Relaxed structures from a DFT study of In on Mg's site in MgZn3Se4 (P-43m)

They can include metastable forms and reference structures, such as a clean host or a free molecule. Learned potentials proposed many of the starting structures, and made any amorphous part.

A periodic cell (InMg5Se24Zn18, charge +1), relaxed in r2SCAN:
48
Lattice="-5.7376 -5.7376 5.7376 -5.7376 5.7376 5.7376 -5.7376 0 -11.4751" pbc="T T T"
Se -7.206 1.475 -7.202
Zn -8.571 -2.845 -5.77
Mg -5.737 0.009 -5.724
Zn -8.578 2.848 -5.698
Se -7.206 -1.47 -4.271
Se -10.001 1.462 -4.271
Se -9.97 -4.238 -4.237
Zn -8.6 -0.008 -2.866
Zn -2.903 -0.045 -2.901
Zn -11.425 2.851 -2.85
Zn -5.734 2.858 -2.862
Zn -11.5 -2.838 -2.84
Se -7.21 -4.265 -1.48
Se -10.001 -1.47 -1.468
Se -4.291 -1.462 -1.468
Se -12.93 1.476 -1.478
Se -7.213 1.472 -1.475
Se -10.008 4.276 -1.454
Zn -8.606 -2.879 -0.003
Mg -11.458 0.009 -0.001
Mg -5.757 0.01 -0.002
Zn -8.605 2.857 -0.001
Se -10.002 -4.265 1.474
Se -12.922 -1.467 1.462
Se -7.21 -1.472 1.465
Se -1.496 -1.491 1.491
Se -10 1.471 1.471
Se -4.279 1.474 1.471
Se -7.202 4.276 1.452
Zn -5.706 -2.839 2.833
Zn -5.782 2.853 2.844
Zn -14.307 -0.049 2.896
Zn -8.612 -0.009 2.861
Zn -2.89 0.035 2.888
Zn -11.476 2.859 2.858
Se -7.239 -4.238 4.231
Se -10.007 -1.469 4.268
Se -4.267 -1.464 4.266
Se -7.208 1.462 4.262
In -5.734 -5.725 5.731
Mg -11.475 0.011 5.722
Mg -5.736 0.009 5.733
Zn -8.629 2.854 5.683
Zn -8.639 -2.847 5.762
Se -7.205 -1.464 7.2
Se -10 1.478 7.193
Zn -8.576 0.04 8.575
Se -9.972 -1.491 9.973

A periodic cell (InMg5Se24Zn18, charge -1), relaxed in r2SCAN:
48
Lattice="-5.7376 -5.7376 5.7376 -5.7376 5.7376 5.7376 -5.7376 0 -11.4751" pbc="T T T"
Se -9.969 -1.427 -7.237
Se -7.19 1.404 -7.216
Zn -8.63 -2.895 -5.709
Mg -5.741 -0.036 -5.749
Zn -8.583 2.748 -5.713
Se -12.77 4.412 -4.429
Se -7.203 -1.468 -4.245
Se -10.017 1.433 -4.234
Se -9.918 -4.179 -3.994
Zn -11.524 2.941 -2.961
Zn -14.347 -0.062 -2.85
Zn -2.966 -0.035 -2.9
Zn -5.773 2.883 -2.871
Zn -5.761 -2.88 -2.836
Zn -11.507 -2.837 -2.782
Zn -8.618 -0.019 -2.846
Se -4.281 -1.505 -1.458
Se -12.913 1.5 -1.5
Se -7.221 1.472 -1.465
Se -7.197 -4.252 -1.381
Se -10.032 -1.412 -1.401
Se -10.009 4.222 -1.445
In -16.406 0.798 -0.804
Zn -8.642 -2.841 0.027
Mg -11.517 0.05 0.03
Mg -5.752 -0.019 -0.038
Zn -8.608 2.859 0.026
Se -10.074 -4.257 1.442
Se -4.277 1.405 1.425
Se -12.985 -1.463 1.471
Se -7.226 -1.439 1.466
Se -10.024 1.474 1.499
Se -7.21 4.249 1.502
Zn -2.777 -0.072 2.755
Zn -5.771 2.727 2.847
Zn -5.759 -2.868 2.879
Zn -8.648 -0.027 2.891
Zn -14.321 -0.027 2.979
Se -7.466 -4.172 4.158
Se -4.198 3.984 4.185
Se -10.092 -1.432 4.288
Se -7.252 1.426 4.286
Mg -5.713 -0.004 5.714
Zn -8.685 -2.837 5.758
Mg -11.473 0.038 5.821
Zn -8.5 2.956 5.791
Se -7.185 -1.485 7.186
Se -9.947 1.51 7.195

A periodic cell (InMg5Se24Zn18, atomic moments summing to 0.7 μB), relaxed in r2SCAN:
48
Lattice="-5.7376 -5.7376 5.7376 -5.7376 5.7376 5.7376 -5.7376 0 -11.4751" pbc="T T T"
Se -7.178 1.45 -7.232
Mg -5.712 0.004 -5.764
Zn -8.57 -2.83 -5.742
Zn -8.556 2.834 -5.739
Se -7.172 -1.432 -4.274
Se -9.992 1.476 -4.275
Se -9.891 -4.152 -4.153
Se -13.005 4.183 -4.205
Zn -5.732 -2.857 -2.872
Zn -14.307 -0.003 -2.897
Zn -8.594 0.011 -2.877
Zn -2.906 0.006 -2.922
Zn -11.47 -2.821 -2.838
Zn -11.46 2.841 -2.849
Se -4.258 -1.464 -1.481
Se -12.945 1.46 -1.456
Se -7.199 1.487 -1.486
Se -9.988 4.267 -1.477
Se -7.181 -4.239 -1.441
Se -10.003 -1.416 -1.449
Zn -8.604 -2.838 -0.006
Mg -11.472 0.025 0.027
Mg -5.731 0.012 -0.045
Zn -8.598 2.867 -0.007
Se -10.023 -4.24 1.431
Se -7.201 -1.421 1.438
Se -4.253 1.449 1.426
Se -12.938 -1.46 1.465
Se -10 1.489 1.473
Se -7.207 4.268 1.461
Zn -5.732 -2.823 2.829
Zn -5.737 2.825 2.817
Zn -11.47 -2.855 2.86
Zn -14.294 0.006 2.906
Zn -8.606 0.01 2.863
Zn -2.88 -0.001 2.869
Se -7.318 -4.149 4.144
Se -4.16 4.145 4.157
Se -4.274 -1.462 4.275
Se -10.034 -1.425 4.262
Se -7.202 1.474 4.258
Zn -8.634 -2.821 5.727
Mg -5.724 0.025 5.725
Zn -8.625 2.843 5.726
Mg -11.484 0.017 5.758
Se -7.174 -1.459 7.174
Se -10.009 1.463 7.22
In -11.442 0.032 11.44

A periodic cell (InMg11Se48Zn36, charge +1), relaxed in r2SCAN:
96
Lattice="5.7376 11.4751 5.7376 5.7376 5.7376 -11.4751 -5.7376 11.4751 -5.7376" pbc="T T T"
Zn 0.047 14.318 -14.305
Se 1.475 15.749 -12.929
Mg 0 11.476 -11.472
Zn -2.858 14.347 -11.48
Zn 2.873 14.337 -11.466
Mg -0.003 17.21 -11.458
Zn 2.862 20.073 -11.467
Zn 2.837 8.653 -11.433
Se 4.271 10.025 -10.003
Se 1.468 12.943 -10.009
Se -1.472 15.738 -10
Se 4.265 15.745 -10.008
Se 1.465 18.679 -10.005
Se 4.267 21.477 -10.01
Zn 2.84 5.782 -8.565
Zn -0.002 8.609 -8.598
Zn 5.701 8.655 -8.565
Zn -2.827 11.521 -8.636
Zn 2.861 11.485 -8.602
Zn 0.013 14.348 -8.613
Zn 5.723 14.339 -8.616
Zn 2.864 17.207 -8.612
Zn 5.726 20.077 -8.608
Zn 2.868 22.94 -8.614
Se 4.275 7.213 -7.194
Se 1.476 10 -7.211
Se 7.209 10.01 -7.198
Se 4.271 12.943 -7.21
Se -1.454 12.951 -7.202
Se 1.474 15.74 -7.208
Se 7.195 15.744 -7.21
Se 4.265 18.678 -7.21
Se 1.469 21.48 -7.214
Se 7.202 21.481 -7.208
Se 4.273 24.418 -7.213
Zn 8.568 14.308 -5.78
Zn -2.826 14.392 -5.776
Zn 2.868 20.08 -5.751
Mg 0.005 5.739 -5.739
Zn -2.828 8.58 -5.691
Zn 2.864 8.61 -5.726
Mg 0.019 11.472 -5.742
Mg 5.729 11.475 -5.734
Zn 2.869 14.337 -5.744
Mg 0.005 17.212 -5.748
Mg 5.726 17.213 -5.736
Se 1.468 7.205 -4.271
Se -1.452 10.011 -4.264
Se 4.269 10.003 -4.266
Se 1.472 12.941 -4.274
Se 7.204 12.945 -4.269
Se -1.459 15.748 -4.267
Se 4.263 15.743 -4.271
Se 1.47 18.683 -4.272
Se 7.202 18.687 -4.268
Se 4.267 21.48 -4.269
Se -4.234 12.978 -4.236
Se 9.983 15.722 -4.245
Zn 0.044 2.915 -2.901
Zn -2.858 5.729 -2.86
Zn 2.875 5.748 -2.877
Zn 0.012 8.598 -2.865
Zn 5.732 8.6 -2.87
Zn 2.865 11.469 -2.875
Zn 0.009 14.334 -2.876
Zn 5.725 14.343 -2.871
Zn 2.862 17.202 -2.871
Zn -0.042 20.046 -2.908
Zn -2.823 11.438 -2.824
Se 1.473 4.287 -1.467
Se -1.471 7.211 -1.472
Se 4.267 7.205 -1.468
Se 1.468 10.008 -1.474
Se -1.461 12.948 -1.462
Se 4.267 12.94 -1.473
Se 1.466 15.739 -1.472
Se 7.207 15.742 -1.472
Se -1.473 18.669 -1.474
Se 4.263 18.681 -1.467
Se 1.495 21.459 -1.493
In 0.006 0.011 0.004
Mg 0.001 5.758 0
Zn 2.86 8.601 -0.016
Mg 0.002 11.467 0.001
Mg 5.741 11.475 -0.013
Zn 2.869 14.339 -0.012
Mg 0.003 17.203 0.002
Se 1.471 7.213 1.47
Se 4.266 10.006 1.455
Se 1.465 12.948 1.464
Se 7.21 12.95 1.462
Se 4.27 15.744 1.462
Se 1.475 18.674 1.475
Zn 2.831 11.436 2.829
Zn 2.857 5.729 2.856
Se 4.243 12.975 4.241

A periodic cell (InMg11Se48Zn36, atomic moments summing to 0.7 μB), relaxed in r2SCAN:
96
Lattice="5.7376 11.4751 5.7376 5.7376 5.7376 -11.4751 -5.7376 11.4751 -5.7376" pbc="T T T"
Se 1.574 18.793 -15.631
Se 1.473 15.738 -12.946
Mg 0.006 11.479 -11.477
Zn 2.865 14.333 -11.476
Mg 0.003 17.206 -11.475
Zn 2.871 20.085 -11.467
Se 4.27 10 -10.008
Se 1.469 12.938 -10.006
Se -1.47 15.737 -10.007
Se 4.272 15.729 -10.011
Se 1.472 18.677 -10.01
Se 4.269 21.489 -10.004
Zn 5.737 8.649 -8.559
Zn 2.867 11.466 -8.612
Zn -0.001 14.334 -8.609
Zn 5.734 14.332 -8.605
Zn 2.874 17.201 -8.618
Zn 0 20.073 -8.609
Zn 5.73 20.081 -8.614
Zn 2.862 22.942 -8.606
Zn 5.743 25.784 -8.581
Se 4.271 7.202 -7.205
Se 1.47 9.998 -7.209
Se 7.214 10.038 -7.172
Se -1.47 12.938 -7.204
Se 4.266 12.933 -7.209
Se 1.478 15.729 -7.222
Se 7.212 15.734 -7.212
Se 4.28 18.667 -7.218
Se 1.47 21.47 -7.206
Se 7.186 21.503 -7.224
Se 4.257 24.401 -7.187
In -5.714 11.484 -5.752
Mg 0.02 17.207 -5.765
Zn 2.885 20.072 -5.755
Mg 0.012 5.736 -5.738
Zn 2.867 8.598 -5.737
Mg 0.002 11.468 -5.738
Mg 5.718 11.478 -5.717
Zn 2.871 14.335 -5.742
Zn 8.588 14.317 -5.737
Zn -2.828 14.381 -5.731
Mg 5.744 17.202 -5.742
Zn 8.568 20.117 -5.74
Zn 2.865 25.807 -5.73
Se 1.471 7.2 -4.269
Se -1.471 10 -4.27
Se 4.26 9.995 -4.263
Se 1.469 12.94 -4.27
Se 7.188 12.932 -4.255
Se 4.276 15.73 -4.275
Se -1.435 15.773 -4.262
Se 1.491 18.657 -4.304
Se 7.216 18.672 -4.277
Se 4.301 21.463 -4.296
Se 9.921 15.658 -4.175
Zn 2.864 5.727 -2.87
Zn -0.001 8.596 -2.874
Zn 2.86 11.464 -2.866
Zn 0.012 14.346 -2.869
Zn 5.728 14.334 -2.858
Zn -2.864 17.211 -2.865
Zn 2.877 17.201 -2.882
Zn 0 20.031 -2.908
Zn 5.751 20.07 -2.88
Zn 2.91 22.94 -2.908
Zn -2.83 11.472 -2.832
Zn 8.574 17.208 -2.837
Se 1.58 21.365 -1.582
Se 1.469 4.259 -1.468
Se -1.467 7.197 -1.469
Se 4.269 7.196 -1.475
Se 1.466 9.992 -1.47
Se 4.263 12.93 -1.463
Se 1.476 15.751 -1.475
Se -1.462 18.681 -1.465
Se 4.301 18.655 -1.488
Se -1.442 12.954 -1.445
Se 7.192 15.724 -1.447
Mg 0.004 5.731 0.001
Zn 2.873 8.596 -0.006
Mg 0.005 11.459 0.001
Mg 5.74 11.464 0.001
Zn 2.865 14.343 -0.012
Mg 0.006 17.21 -0.001
Zn 2.905 20.036 -0.002
Se 1.452 12.951 1.447
Se 4.26 15.762 1.442
Se 1.473 7.2 1.469
Se 4.27 9.995 1.469
Se 7.205 12.933 1.476
Se 1.471 18.68 1.466
Zn 2.84 11.467 2.836
Zn 5.737 14.374 2.831
Zn 2.871 17.208 2.862
Se 4.166 13.047 4.168

A periodic cell (InMg5Se24Zn18, charge +1), relaxed in HSE06 with forces of up to 0.21 eV/Å left:
48
Lattice="-5.7376 -5.7376 5.7376 -5.7376 5.7376 5.7376 -5.7376 0 -11.4751" pbc="T T T"
Se -7.203 1.471 -7.201
Zn -8.573 -2.842 -5.769
Mg -5.737 0.004 -5.726
Zn -8.579 2.852 -5.698
Se -9.991 -4.256 -4.262
Se -7.205 -1.466 -4.272
Se -10.009 1.462 -4.277
Zn -8.601 -0.004 -2.867
Zn -2.899 -0.039 -2.899
Zn -5.736 2.861 -2.863
Zn -11.497 -2.84 -2.842
Zn -11.429 2.853 -2.85
Se -7.204 -4.269 -1.474
Se -10.003 -1.468 -1.469
Se -4.284 -1.46 -1.467
Se -12.93 1.47 -1.472
Se -7.207 1.468 -1.47
Se -10.011 4.279 -1.459
Zn -8.606 -2.877 -0.004
Mg -11.458 0.003 -0.002
Mg -5.755 0.003 -0.002
Zn -8.606 2.861 -0.002
Se -10.006 -4.268 1.47
Se -12.928 -1.461 1.462
Se -7.209 -1.47 1.464
Se -1.479 -1.475 1.477
Se -10.004 1.468 1.465
Se -4.278 1.47 1.465
Se -7.201 4.279 1.455
Zn -5.709 -2.839 2.834
Zn -5.778 2.854 2.842
Zn -14.312 -0.04 2.894
Zn -8.611 -0.005 2.861
Zn -2.89 0.036 2.888
Zn -11.475 2.861 2.858
Se -7.217 -4.254 4.254
Se -10.007 -1.466 4.267
Se -4.269 -1.463 4.267
Se -7.201 1.463 4.269
In -5.733 -5.732 5.733
Mg -11.475 0.004 5.723
Mg -5.737 0.003 5.734
Zn -8.629 2.855 5.689
Zn -8.637 -2.842 5.762
Se -7.202 -1.465 7.202
Se -10.006 1.472 7.192
Zn -8.579 0.038 8.576
Se -9.989 -1.475 9.99

A periodic cell (InMg5Se24Zn18, net moment 1 μB), relaxed in HSE06:
48
Lattice="-5.7376 -5.7376 5.7376 -5.7376 5.7376 5.7376 -5.7376 0 -11.4751" pbc="T T T"
Se -7.18 1.442 -7.223
Mg -5.717 -0.003 -5.761
Zn -8.571 -2.832 -5.739
Zn -8.571 2.826 -5.736
Se -7.174 -1.432 -4.274
Se -10.004 1.46 -4.272
Se -9.893 -4.16 -4.152
Se -13.017 4.176 -4.194
Zn -5.739 -2.864 -2.87
Zn -14.319 -0.003 -2.892
Zn -8.603 0 -2.87
Zn -2.906 -0.004 -2.916
Zn -11.476 -2.825 -2.837
Zn -11.471 2.828 -2.843
Se -4.261 -1.474 -1.476
Se -7.202 1.479 -1.48
Se -10.003 4.258 -1.476
Se -7.18 -4.252 -1.435
Se -10.014 -1.421 -1.439
Se -12.948 1.444 -1.44
Zn -8.608 -2.846 -0.005
Mg -11.48 0.01 0.036
Mg -5.736 0.002 -0.045
Zn -8.607 2.861 -0.005
Se -10.031 -4.251 1.431
Se -7.201 -1.427 1.435
Se -4.267 1.44 1.427
Se -12.952 -1.469 1.466
Se -10.008 1.479 1.474
Se -7.212 4.256 1.468
Zn -5.737 -2.827 2.834
Zn -5.742 2.823 2.829
Zn -11.475 -2.861 2.861
Zn -14.305 -0.003 2.911
Zn -8.611 -0.002 2.864
Zn -2.89 -0.003 2.878
Se -7.319 -4.162 4.153
Se -4.174 4.155 4.17
Se -4.285 -1.464 4.286
Se -10.042 -1.432 4.268
Se -7.21 1.462 4.263
In -5.717 -5.704 5.718
Zn -8.642 -2.83 5.733
Mg -5.736 0.015 5.731
Zn -8.634 2.835 5.73
Mg -11.493 -0.001 5.759
Se -7.183 -1.464 7.179
Se -10.028 1.45 7.215

A periodic cell (InMg5Se24Zn18, charge -1), relaxed in HSE06:
48
Lattice="-5.7376 -5.7376 5.7376 -5.7376 5.7376 5.7376 -5.7376 0 -11.4751" pbc="T T T"
Se -7.188 1.398 -7.213
Mg -11.445 0 -5.764
Mg -5.739 -0.039 -5.755
Zn -8.629 -2.886 -5.704
Zn -8.586 2.75 -5.712
Se -12.748 4.431 -4.457
Se -7.195 -1.457 -4.246
Se -10.029 1.441 -4.23
Se -9.924 -4.183 -3.997
Zn -11.542 2.947 -2.958
Zn -14.34 -0.059 -2.856
Zn -2.965 -0.031 -2.903
Zn -5.768 2.883 -2.871
Zn -5.765 -2.882 -2.833
Zn -11.511 -2.832 -2.781
Zn -8.625 -0.018 -2.845
Se -4.278 -1.506 -1.456
Se -12.926 1.495 -1.489
Se -7.217 1.468 -1.466
Se -7.192 -4.265 -1.378
Se -10.032 -1.416 -1.391
Se -10.013 4.219 -1.446
In -16.414 0.792 -0.795
Zn -8.634 -2.85 0.031
Mg -11.517 0.05 0.029
Mg -5.748 -0.021 -0.042
Zn -8.609 2.854 0.026
Se -10.079 -4.265 1.433
Se -4.279 1.39 1.428
Se -12.975 -1.464 1.464
Se -7.222 -1.428 1.46
Se -10.03 1.472 1.498
Se -7.209 4.254 1.495
Zn -2.769 -0.083 2.754
Zn -5.77 2.732 2.844
Zn -5.766 -2.87 2.872
Zn -8.643 -0.017 2.892
Zn -14.317 -0.032 2.976
Se -7.461 -4.177 4.169
Se -4.241 -1.44 4.236
Se -4.203 3.998 4.188
Se -10.094 -1.423 4.29
Se -7.247 1.433 4.296
Zn -8.694 -2.838 5.762
Mg -11.471 0.037 5.824
Zn -8.503 2.955 5.804
Se -7.177 -1.479 7.169
Se -9.954 1.502 7.205

A periodic cell (InMg5Se24Zn18, charge +1), relaxed in DD-RSH-CAM with forces of up to 0.12 eV/Å left:
48
Lattice="-5.7376 -5.7376 5.7376 -5.7376 5.7376 5.7376 -5.7376 0 -11.4751" pbc="T T T"
Se -7.195 1.463 -7.197
Zn -8.57 -2.84 -5.768
Mg -5.737 0.004 -5.726
Zn -8.576 2.849 -5.698
Se -9.989 -4.256 -4.26
Se -7.198 -1.459 -4.277
Se -10.015 1.456 -4.284
Zn -8.6 -0.002 -2.867
Zn -2.902 -0.037 -2.902
Zn -5.737 2.862 -2.864
Zn -11.497 -2.838 -2.839
Zn -11.429 2.85 -2.847
Se -7.197 -4.273 -1.467
Se -10.008 -1.461 -1.462
Se -4.291 -1.453 -1.46
Se -12.925 1.461 -1.465
Se -7.201 1.463 -1.464
Se -10.017 4.286 -1.453
Zn -8.606 -2.877 -0.004
Mg -11.457 0.003 -0.001
Mg -5.756 0.003 -0.002
Zn -8.606 2.861 -0.002
Se -7.194 4.285 1.449
Se -10.014 -4.273 1.462
Se -12.922 -1.454 1.455
Se -7.205 -1.463 1.457
Se -1.48 -1.477 1.477
Se -10.01 1.463 1.46
Se -4.283 1.461 1.458
Zn -5.71 -2.837 2.831
Zn -5.778 2.851 2.839
Zn -14.309 -0.039 2.897
Zn -8.611 -0.002 2.861
Zn -2.893 0.036 2.891
Zn -11.474 2.862 2.858
Se -7.219 -4.254 4.252
Se -10.014 -1.459 4.272
Se -4.277 -1.459 4.275
Se -7.194 1.457 4.275
In -5.733 -5.731 5.733
Mg -11.475 0.004 5.722
Mg -5.737 0.002 5.734
Zn -8.632 2.851 5.688
Zn -8.64 -2.84 5.761
Se -7.194 -1.461 7.194
Se -10.014 1.464 7.187
Zn -8.576 0.039 8.573
Se -9.988 -1.477 9.989

A periodic cell (InMg5Se24Zn18, charge -1), relaxed in DD-RSH-CAM:
48
Lattice="-5.7376 -5.7376 5.7376 -5.7376 5.7376 5.7376 -5.7376 0 -11.4751" pbc="T T T"
Se -7.184 1.392 -7.206
Mg -11.445 0.004 -5.764
Mg -5.739 -0.041 -5.754
Zn -8.631 -2.888 -5.712
Zn -8.585 2.746 -5.707
Se -12.73 4.451 -4.474
Se -7.192 -1.455 -4.256
Se -10.037 1.434 -4.23
Se -9.925 -4.184 -3.995
Zn -11.543 2.954 -2.963
Zn -14.342 -0.049 -2.853
Zn -2.968 -0.034 -2.905
Zn -5.768 2.882 -2.872
Zn -5.767 -2.884 -2.834
Zn -11.516 -2.827 -2.779
Zn -8.624 -0.019 -2.845
Se -12.911 1.492 -1.485
Se -7.211 1.461 -1.461
Se -7.189 -4.271 -1.373
Se -4.285 -1.505 -1.449
Se -10.038 -1.412 -1.385
Se -10.019 4.22 -1.438
In -16.427 0.778 -0.782
Zn -8.634 -2.851 0.032
Mg -5.748 -0.022 -0.042
Mg -11.515 0.051 0.029
Zn -8.607 2.852 0.028
Se -10.085 -4.272 1.429
Se -4.286 1.384 1.423
Se -12.969 -1.457 1.456
Se -7.212 -1.426 1.456
Se -10.034 1.466 1.494
Se -7.201 4.26 1.49
Zn -2.765 -0.079 2.75
Zn -5.775 2.727 2.843
Zn -5.758 -2.872 2.874
Zn -8.644 -0.019 2.892
Zn -14.315 -0.035 2.979
Se -7.463 -4.178 4.17
Se -4.245 -1.426 4.241
Se -4.203 3.994 4.188
Se -10.101 -1.42 4.296
Se -7.247 1.425 4.304
Zn -8.695 -2.835 5.767
Mg -11.471 0.038 5.821
Zn -8.498 2.961 5.805
Se -7.173 -1.468 7.164
Se -9.957 1.498 7.19

A periodic cell (InMg5Se24Zn18, net moment 1 μB), relaxed in DD-RSH-CAM:
48
Lattice="-5.7376 -5.7376 5.7376 -5.7376 5.7376 5.7376 -5.7376 0 -11.4751" pbc="T T T"
Se -10.029 -1.458 -7.181
Se -7.173 1.434 -7.218
Mg -5.716 -0.004 -5.761
Zn -8.568 -2.829 -5.739
Zn -8.566 2.821 -5.734
Se -7.166 -1.425 -4.279
Se -10.01 1.454 -4.278
Se -9.891 -4.157 -4.149
Zn -5.74 -2.865 -2.871
Zn -14.315 0 -2.895
Zn -8.603 0.002 -2.871
Zn -2.91 -0.003 -2.919
Zn -11.477 -2.82 -2.832
Zn -11.47 2.825 -2.84
Se -4.267 -1.468 -1.471
Se -7.197 1.473 -1.475
Se -10.008 4.263 -1.47
Se -7.173 -4.257 -1.427
Se -10.019 -1.413 -1.431
Se -12.942 1.437 -1.432
Zn -8.608 -2.846 -0.005
Mg -11.48 0.01 0.038
Mg -5.736 0.002 -0.047
Zn -8.606 2.859 -0.005
Se -10.038 -4.256 1.424
Se -7.195 -1.42 1.427
Se -4.272 1.431 1.419
Se -12.946 -1.463 1.461
Se -10.014 1.474 1.469
Se -7.207 4.261 1.462
Zn -5.736 -2.824 2.83
Zn -5.743 2.819 2.825
Zn -11.475 -2.862 2.861
Zn -14.301 -0.002 2.914
Zn -8.611 -0.001 2.864
Zn -2.893 0 2.881
Se -7.322 -4.16 4.151
Se -4.171 4.149 4.166
Se -10.05 -1.424 4.273
Se -7.204 1.456 4.269
In -5.716 -5.704 5.717
Zn -8.646 -2.826 5.734
Mg -5.736 0.016 5.731
Zn -8.637 2.831 5.728
Mg -11.495 -0.001 5.76
Se -7.176 -1.459 7.172
Se -10.035 1.442 7.211
Se -7.281 4.174 7.283
